- MnFeF5 (manganese iron fluoride) (space group C2/c, #15): r²SCAN+U density 3.71 g/cm³, energy above competing phases 17 meV/atom
- LiBe4H3(BH4)6 (space group P-4, #81): r2SCAN meta-GGA density 0.65 g/cm³, energy above competing phases 23 meV/atom, cohesive energy 3.22 eV/atom
- Bi2NiO5 (bismuth nickel oxide) (space group Pbam, #55): r²SCAN+U+rVV10 density 8.70 g/cm³, energy above competing phases 112 meV/atom
- Be6ZnC2N2 (space group R-3m, #166): r2SCAN meta-GGA density 3.61 g/cm³, energy above competing phases 194 meV/atom, cohesive energy 4.94 eV/atom